DFT results

compound & symmetry & system & method & mean electron mass [m_e] \\
\hline
ordered WS0.25Se1.75 & P3m1 & +2.4% (0001) biaxial strain & GLLB-SC & 0.45 \\